BaPtSb in No. 187
functional: HSE06
N(E) within ~0.2 eV of EF: 0.540 states/eV per atom
average vF: 5.522 10⁵ m/s

ScPt₂Ga in No. 119
functional: PBEsol
N(E) within ~0.2 eV of EF: 0.339 states/eV per atom
average vF: 6.235 10⁵ m/s
isotropic shear modulus μ (Hill approximation): 41.77 GPa
aggregate Young's modulus Y (VRH): 116.1 GPa
C11: 223.4 GPa
C12: 175.9 GPa

SnGe₅C₂ in No. 35, under 2 GPa pressure
functional: r2SCAN
N(E) within ~0.2 eV of EF: 0.115 states/eV per atom

VGe in No. 198, same cell size and shape as RuGe
functional: rSCAN
N(E) within ~0.2 eV of EF: 0.491 states/eV per atom

In₂PtAg in No. 123
functional: SCAN+rVV10
N(E) within ~0.2 eV of EF: 0.302 states/eV per atom

ScRuNiIn in No. 216
functional: TPSS
N(E) within ~0.2 eV of EF: 0.348 states/eV per atom
average vF: 3.705 10⁵ m/s

ThCr2Si2-type BaNi₂As₂
functional: optB86b-vdW
N(E) within ~0.2 eV of EF: 0.759 states/eV per atom

Ta₃W₂Mo in No. 156
functional: MS2
N(E) within ~0.2 eV of EF: 0.764 states/eV per atom

Ti₂ZrAl₅ in No. 139
functional: SCAN+rVV10
N(E) within ~0.2 eV of EF: 0.475 states/eV per atom

MgPt2Ni in Cmmm, +6.75% shear strain between [010] and [100]
functional: AM05
N(E) within ~0.2 eV of EF: 0.977 states/eV per atom
average vF: 3.550 10⁵ m/s
max. atomic spin moment ms: 0.000 μB
energy relative to the unstrained structure: 22.37 meV/atom
tangential stress: 7.691 GPa

L12 TiIr₃ in No. 221, under 5 GPa pressure
functional: vdW-DF2
N(E) within ~0.2 eV of EF: 0.803 states/eV per atom
average vF: 4.393 10⁵ m/s

La₃Zn₂ in No. 139
functional: LDA
N(E) within ~0.2 eV of EF: 0.901 states/eV per atom

RbK₃N₄F₂ in No. 8, under 5 GPa pressure
functional: rMS-RPBEl
N(E) within ~0.2 eV of EF: 0.411 states/eV per atom

LaZnSbN in No. 160, same cell size and shape as LaZnAsN
functional: SOGGA
N(E) within ~0.2 eV of EF: 0.678 states/eV per atom
average vF: 3.295 10⁵ m/s

BaMg2Cu2 in I4/mmm
functional: PBEsol
N(E) within ~0.2 eV of EF: 0.575 states/eV per atom
isotropic shear modulus μ (Hill approximation): 16.94 GPa
aggregate Young's modulus Y (VRH): 44.75 GPa
C11: 58.92 GPa
C12: 31.39 GPa
C13: 33.15 GPa

Hf2Al in I4/mcm
functional: LDA
N(E) within ~0.2 eV of EF: 1.090 states/eV per atom